| Formula | Case | Functional | Remark | Gibbs free energy of the product complex relative to the separated reactants at 25 °C [kJ mol⁻¹] |
|---|---|---|---|---|
| aqueous cleavage of the Si-O bond of Si-OH at a corner of the cage Si4O6, whose other corners bear H (a cluster model of SiO2) by water | 3 additional explicit water molecules, pure water, associative mechanism | r2SCAN-D4/SMD//B3LYP-D4 | this method missed its lab check | 9.1 |
| aqueous-phase Ga–O bond scission by HF + H₃O⁺ in the Ga₂O₃ model cluster GaF₂(H₂O)-OGa(OH)₂(H₂O) | via initial addition of the incoming ligand to the metal, 1 M etchant as a preformed complex, 3 added explicit waters | LC-ωPBE-D3(BJ)/SMD//B3LYP-D4 | this method missed its lab check; includes the metal's uptake of water; the metal may hold too few waters; forms with a further bridge, which can be much lower, were left out | -45.4 |
| Si-H bond cleavage in SiH₂(CH₃)-H, a cluster model of H-rich SiC or SiCO, by aqueous OH⁻ | 3 additional explicit water molecules, 1 M etchant, associative mechanism | ωB97M-V/SMD//B3LYP-D4 | this method missed its lab check | -72.5 |
| aqueous-phase scission of the tungsten–oxygen bond in WO₂(OH)-OWO₂OH (a molecular model for WO₃) by HF | 6 additional explicit water molecules, 1 M etchant, pathway in which the metal first binds the incoming group | ωB97M-V/SMD//B3LYP-D4 | this method missed its lab check; includes the metal's uptake of water; the metal may hold too few waters; forms with a further bridge, which can be much lower, were left out | -61.5 |
| aqueous-phase scission of the indium–antimony bond in In(OH)₂(H₂O)-SbH₂ (a molecular model for InSb) by H₃PO₄ | 3 additional explicit water molecules, 1 M etchant, pathway in which the metal first binds the incoming group | ωB97M-V/SMD//B3LYP-D4 | this method missed its lab check; includes the metal's uptake of water; the metal may hold too few waters | -11.4 |
| HF₂⁻ attack on a Si(OSiH₃)F₂-OSiH₃ cluster representing SiO₂ with Si–O bond rupture in aqueous medium | 1 extra explicit H2O, 1 M etchant, associative mechanism | ωB97M-V/C-PCM//B3LYP-D4 | this method missed its lab check; with so few waters the separated reactants lie too high, so the etchant seems too reactive | -8.4 |
| the aqueous cleavage of the Si-N bond of SiF3-N(SiH3)2 (a cluster model of silicon nitride) by H3PO4 | 6 further explicit waters, etchant at 1 mol/L, associative path | ωB97M-V/SMD//B3LYP-D4 | this method missed its lab check | -7.6 |
| the aqueous cleavage of the Si-O bond of SiF3-OSiH3 (a cluster model of SiO2) by water | no further explicit waters, etchant at 1 mol/L, associative path | LC-ωPBE-D3(BJ)/SMD//B3LYP-D4 | this method missed its lab check | 22.5 |
| Si–N scission of a water-solvated silicon nitride cluster (SiF₃-N(SiH₃)₂) by H₃PO₄ in combination with the H₃O⁺ cation | 3 additional explicit water molecules, 1 M preassociated etchant, associative pathway | LC-ωPBE-D3(BJ)/SMD//B3LYP-D4 | this method missed its lab check | -2.3 |
| aqueous cleavage of the Si-H bond of Si(CH3)3-H (a cluster model of hydrogen-rich SiC or SiCO) by F⁻ | 3 additional explicit water molecules, 1 M etchant, associative mechanism | ωB97M-V/C-PCM//B3LYP-D4 | this method missed its lab check | 11.9 |
| the aqueous cleavage of the Si-O bond of SiF3-OSi(OH)3 (a cluster model of SiO2) by acetic acid | 3 further explicit waters, etchant at 1 mol/L, associative path | ωB97M-V/SMD//B3LYP-D4 | this method missed its lab check | 30.3 |
| the aqueous cleavage of the Si-O bond of Si(C2H5)(OH)2-OSiH3 (a cluster model of a low-k film or a silane's monolayer) by water (helped by H3PO4) | 3 further explicit waters, etchant at 1 mol/L, associative path | PBE0-D3(BJ)/SMD//B3LYP-D4 | this method missed its lab check | 28.9 |
| NH₃-assisted hydrolysis of the Si–H bond in Si(OH)₃-H in aqueous solution | 3 additional explicit water molecules, 1 M etchant, associative mechanism | r2SCAN-D4/SMD//B3LYP-D4 | this method missed its lab check | -73.9 |
| aqueous reaction of water with the SiO₂ model cluster Si(OH)F₂-OSiH₃ that breaks the Si–O bond | with 1 more explicit water, in pure H2O, adduct-forming associative path | ωB97M-V/SMD//B3LYP-D4 | this method missed its lab check | 20.9 |
| the aqueous cleavage of the Ge-Ge bond of Ge(GeH3)(OH)2-GeH3 (a cluster model of germanium) by OH⁻ | 2 further explicit waters, etchant at 1 mol/L, associative path | PBE0-D3(BJ)/SMD//B3LYP-D4 | this method missed its lab check | -1.2 |
| aqueous oxidation of the Ge-Ge bond of Ge(OH)2-Ge on an edge of a ten-atom cage cut from germanium and capped with H, as on a (100) face (a cluster model of germanium) by peracetic acid | stepwise oxidation mechanism, 3 additional explicit waters, etchant concentration 1 mol/L | LC-ωPBE-D3(BJ)/SMD//B3LYP-D4 | this method missed its lab check | -360.2 |
| wet-etch step in which aqueous HF₂⁻ breaks the In-O bond of In(OH)₂(H₂O)-OGa(OH)₂(H₂O) (cluster model of an IGZO- or ITO-type oxide of In, Ga, Zn or Sn) | 3 additional explicit water molecules, 1 M etchant, pathway in which the metal first binds the incoming group | LC-ωPBE-D3(BJ)/SMD//B3LYP-D4 | this method missed its lab check; includes the metal's uptake of water; the metal may hold too few waters; forms with a further bridge, which can be much lower, were left out | -50.8 |
| aqueous cleavage of the In-O bond of [In(OH)3-OSi(OH)3]⁻ (a cluster model of a silicate of In) by H2O2 (keeping its O-O bond) | 3 additional explicit water molecules, 1 M etchant, pathway in which the metal first binds the incoming group | PBE0-D3(BJ)/SMD//B3LYP-D4 | this method missed its lab check; includes the metal's uptake of water; the metal may hold too few waters; forms with a further bridge, which can be much lower, were left out | 8.1 |
| aqueous cleavage of the Si-As bond of SiF3-AsH2 (a cluster model of arsenic-doped silicon) by HF | 3 additional explicit water molecules, 1 M etchant, associative mechanism | ωB97M-V/SMD//B3LYP-D4 | this method missed its lab check; a structure keeps a stray imaginary mode | -69.7 |
| aqueous-phase scission of the hafnium–oxygen bond in Hf(OH)₃-OHf(OH)₃ (a molecular model for HfO₂) by HF | 4 additional explicit water molecules, 1 M etchant, pathway in which the metal first binds the incoming group | ωB97M-V/C-PCM//B3LYP-D4 | this method missed its lab check; includes the metal's uptake of water; the metal may hold too few waters; forms with a further bridge, which can be much lower, were left out | -190.8 |
| Ge–H bond cleavage by F⁻ in the germanium cluster model GeH(GeH₃)F–H in aqueous solution | 3 additional explicit water molecules, 1 M etchant, associative mechanism | LC-ωPBE-D3(BJ)/SMD//B3LYP-D4 | this method missed its lab check | 9.9 |
| Si–N bond cleavage in Si(NHSiH₃)(OH)₂-NHSiH₃ (a silicon nitride cluster model) by HF₂⁻ with NH₄⁺ in aqueous solution | 3 additional explicit water molecules, 1 M preassociated etchant, associative pathway | LC-ωPBE-D3(BJ)/SMD//B3LYP-D4 | this method missed its lab check | -14.5 |
| aqueous-phase scission of the germanium–oxygen bond in GeCl(OH)₂-OGeH₃ (a molecular model for GeO₂) by H₃PO₄ | 3 additional explicit water molecules, 1 M etchant, associative mechanism | r2SCAN-D4/SMD//B3LYP-D4 | this method missed its lab check | 15.3 |
| the aqueous cleavage of the Si-O bond of SiF-O at a corner of the prism Si6O9, on the edge between its two triangles, whose other corners bear H (a cluster model of SiO2) by F⁻ | 3 further explicit waters, etchant at 1 mol/L, associative path | ωB97M-V/C-PCM//B3LYP-D4 | this method missed its lab check | -10.4 |
| the aqueous cleavage of the Si-Si bond of Si(SiH3)(OH)2-SiH3 (a cluster model of silicon) by F⁻ | 6 further explicit waters, etchant at 1 mol/L, associative path | ωB97M-V/SMD//B3LYP-D4 | this method missed its lab check | -100.5 |
| Si-Si scission by F⁻(aq) (Si model cluster: SiH(SiH₃)₂-SiH₃) | 2 additional explicit water molecules, 1 M etchant, associative mechanism | LC-ωPBE-D3(BJ)/SMD//B3LYP-D4 | this method missed its lab check | -10.9 |
| F⁻ attack on a Si(GeH₃)(OH)₂-GeH₃ cluster representing SiGe with Si–Ge bond rupture in aqueous medium | 2 additional explicit water molecules, 1 M etchant, associative mechanism | LC-ωPBE-D3(BJ)/SMD//B3LYP-D4 | this method missed its lab check | -62.1 |
| the aqueous cleavage of the Si-O bond of Si(OH)3-OH by H3PO4 | 6 further explicit waters, etchant at 1 mol/L, associative path | ωB97M-V/C-PCM//B3LYP-D4 | this method missed its lab check | 19.6 |
| aqueous reaction of water with the SiO₂ model cluster Si(OSiH₃)(OH)₂-OH that breaks the Si–O bond | 3 additional explicit water molecules, pure water, associative mechanism | ωB97M-V/C-PCM//B3LYP-D4 | this method missed its lab check | 8.2 |
| breaking of the Si-Si bond in SiH₂-SiH₂ by OH⁻ in water (amorphous silicon modeled as the ring SiH₂(SiH₂)₄) | 3 additional explicit water molecules, 1 M etchant, associative mechanism | ωB97M-V/C-PCM//B3LYP-D4 | this method missed its lab check | -82.5 |
| aqueous-phase scission of the aluminum–phosphorus bond in AlCl₂(H₂O)-PH₂ (a molecular model for AlP) by HCl | via initial addition of the incoming ligand to the metal, 1 M etchant as a preformed complex, 3 added explicit waters | DLPNO-CCSD(T)/CBS//B3LYP-D4 plus ωB97M-V/SMD solvation | this method missed its lab check; includes the metal's uptake of water; the metal may hold too few waters | -97.6 |
| cleavage of the Si-N bond in Si(NH₂)(OH)₂-N(SiH₃)₂ (Si3N4 cluster model) by aqueous HF in the presence of HCl | 3 additional explicit water molecules, 1 M preassociated etchant, associative pathway | ωB97M-V/C-PCM//B3LYP-D4 | this method missed its lab check | -88.2 |